crystal  symmetry  method  electronic density of states near the Fermi level (within about 0.2 eV) [states/eV per atom]
Mg₄IrCu₃  P4/mmm  PBEsol  0.397